Compound; Symmetry; Method; VRH shear modulus G [GPa]; Hill-averaged Young's modulus [GPa]; Elastic tensor component C11 [GPa]; Elastic tensor component C12 [GPa]; Elastic tensor component C13 [GPa]; Elastic tensor component C33 [GPa]
trigonal AuCuSn2; P-3m1, #164; PET-OMat-S (machine-learned potential); 28.49; 75.77; 101.6; 56.38; 54.70; 139.6